First-principles data

formula; symmetry; system; method; formation energy E_f [eV]
Ca15Ge8SiO32; P1; neutral point defect V_Ge, Ge-rich conditions; r2SCAN; -0.27
Mn4MoN5; R3m; neutral point defect V_N, N-rich conditions; r2SCAN; 0.77
Zn4Be12Se15; I-43m; neutral point defect V_Zn, Zn-rich conditions; r2SCAN+rVV10; 2.06
MnScHf3N5; Cm; neutral point defect V_Mn, Mn-rich conditions; r2SCAN; 0.15
dolomite-type SrSn(BO3)2; -; neutral point defect V_O, O-rich conditions; r2SCAN+rVV10; 5.49
YbMg2N2; P-3m1; neutral point defect V_N, N-rich conditions; r2SCAN; 4.29
Ti4CuAu3; P4mm; neutral point defect V_Cu, Cu-rich conditions; r2SCAN; 1.08
Cs2AgVTe4; Fddd; neutral Ag vacancy, Ag-rich; r2SCAN+rVV10; 0.87